First-principles data

MACE-MPA-0 (machine-learned potential) gives tantalum niobium indium boride (TaNbInB) (space group P-3m1) a polycrystalline shear modulus in the Voigt-Reuss-Hill approximation of 71.03 GPa, a Young's modulus E in the Hill approximation of 183.5 GPa, an elastic stiffness constant C<sub>11</sub> of 240.3 GPa, an elastic stiffness constant C<sub>12</sub> of 104.0 GPa, an elastic stiffness constant C<sub>13</sub> of 102.3 GPa and an elastic stiffness constant C<sub>33</sub> of 226.3 GPa.
SevenNet-l3i5 (machine-learned potential) gives sodium lithium silver fluoride (NaLiAgF<sub>6</sub>) (space group P-31c) a polycrystalline shear modulus in the Voigt-Reuss-Hill approximation of 11.03 GPa, a Young's modulus E in the Hill approximation of 29.29 GPa, an elastic stiffness constant C<sub>11</sub> of 52.88 GPa, an elastic stiffness constant C<sub>12</sub> of 31.44 GPa, an elastic stiffness constant C<sub>13</sub> of 20.71 GPa and an elastic stiffness constant C<sub>33</sub> of 27.34 GPa.
PET-OMat-S (machine-learned potential) gives Mo3InC2 (space group P63/mmc) a polycrystalline shear modulus in the Voigt-Reuss-Hill approximation of 83.37 GPa, a Young's modulus E in the Hill approximation of 215.8 GPa, an elastic stiffness constant C<sub>11</sub> of 273.2 GPa, an elastic stiffness constant C<sub>12</sub> of 86.15 GPa, an elastic stiffness constant C<sub>13</sub> of 140.6 GPa and an elastic stiffness constant C<sub>33</sub> of 316.1 GPa.
MACE-MPA-0 (machine-learned potential) predicts that Ti2Si3C5 (space group I-4m2) has a polycrystalline shear modulus in the Voigt-Reuss-Hill approximation of 68.91 GPa, a Young's modulus E in the Hill approximation of 182.4 GPa, an elastic stiffness constant C<sub>11</sub> of 322.9 GPa, an elastic stiffness constant C<sub>12</sub> of 45.81 GPa, an elastic stiffness constant C<sub>13</sub> of 137.3 GPa and an elastic stiffness constant C<sub>33</sub> of 265.8 GPa.
MACE-MPA-0+D3(BJ) (machine-learned potential) gives Hf<sub>3</sub>PtS<sub>7</sub>Se (space group P3m1) a polycrystalline shear modulus in the Voigt-Reuss-Hill approximation of 24.41 GPa, a Young's modulus E in the Hill approximation of 61.22 GPa, an elastic stiffness constant C<sub>11</sub> of 150.2 GPa, an elastic stiffness constant C<sub>12</sub> of 35.87 GPa, an elastic stiffness constant C<sub>13</sub> of 12.69 GPa and an elastic stiffness constant C<sub>33</sub> of 37.65 GPa.
PET-OMat-S (machine-learned potential) predicts that Fe2AlGe (space group Fmm2) has a polycrystalline shear modulus in the Voigt-Reuss-Hill approximation of 93.02 GPa, a Young's modulus E in the Hill approximation of 237.2 GPa, a highest Gamma-point phonon wavenumber of the calculated cell of 365.8 1/cm, a configurational energy relative to the ordered P4/mmm structure containing 67% unlike pairs of -5.608 meV/atom, a Poisson's ratio (Voigt–Reuss–Hill average) of 0.275 and a polycrystalline longitudinal elastic wave velocity v<sub>l</sub> of 6.344 km s⁻¹.
MACE-MPA-0 (machine-learned potential) predicts that the Nb-Mo compound Nb<sub>2</sub>Mo<sub>3</sub> (space group R-3m) has a polycrystalline shear modulus in the Voigt-Reuss-Hill approximation of 89.87 GPa, a Young's modulus E in the Hill approximation of 242.8 GPa, an elastic stiffness constant C<sub>11</sub> of 387.1 GPa, an elastic stiffness constant C<sub>12</sub> of 201.8 GPa, an elastic stiffness constant C<sub>13</sub> of 229.4 GPa and an elastic stiffness constant C<sub>33</sub> of 348.8 GPa.
EAM (force field) gives CoPtCu6 (space group P-6m2) a polycrystalline shear modulus in the Voigt-Reuss-Hill approximation of 54.42 GPa, a Young's modulus E in the Hill approximation of 145.2 GPa, an elastic stiffness constant C<sub>11</sub> of 234.1 GPa, an elastic stiffness constant C<sub>12</sub> of 129.1 GPa, an elastic stiffness constant C<sub>13</sub> of 80.57 GPa and an elastic stiffness constant C<sub>33</sub> of 261.2 GPa.
DFT (PBEsol) gives Sr2AgZn2Sb3 (space group P63/mmc) (at 0.5 GPa) a polycrystalline shear modulus in the Voigt-Reuss-Hill approximation of 18.73 GPa, a Young's modulus E in the Hill approximation of 49.99 GPa, an elastic stiffness constant C<sub>11</sub> of 100.4 GPa, an elastic stiffness constant C<sub>12</sub> of 44.79 GPa, an elastic stiffness constant C<sub>13</sub> of 29.05 GPa and an elastic stiffness constant C<sub>33</sub> of 63.53 GPa.
MACE-MPA-0+D3(BJ) (machine-learned potential) predicts that AlAsSSe<sub>3</sub> (space group P1) has a polycrystalline shear modulus in the Voigt-Reuss-Hill approximation of 12.22 GPa, a Young's modulus E in the Hill approximation of 31.12 GPa, a Poisson's ratio (Voigt–Reuss–Hill average) of 0.274, a polycrystalline longitudinal elastic wave velocity v<sub>l</sub> of 3.092 km s⁻¹, a polycrystalline transverse sound velocity of 1.726 km s⁻¹ and a Debye characteristic temperature from elastic data of 195.6 K.
MACE-MPA-0 (machine-learned potential) predicts that Zr2MnRh (space group Cmmm) has a polycrystalline shear modulus in the Voigt-Reuss-Hill approximation of 53.12 GPa, a Young's modulus E in the Hill approximation of 140.2 GPa, a Poisson's ratio (Voigt–Reuss–Hill average) of 0.320, a polycrystalline longitudinal elastic wave velocity v<sub>l</sub> of 4.927 km s⁻¹, a polycrystalline transverse sound velocity of 2.535 km s⁻¹ and a Debye characteristic temperature from elastic data of 328.1 K.
DFT (PBEsol) predicts that La2STeH2 (space group P-3m1) has a polycrystalline shear modulus in the Voigt-Reuss-Hill approximation of 51.29 GPa, a Young's modulus E in the Hill approximation of 125.7 GPa, an elastic stiffness constant C<sub>11</sub> of 148.4 GPa, an elastic stiffness constant C<sub>12</sub> of 41.37 GPa and an elastic stiffness constant C<sub>13</sub> of 47.10 GPa.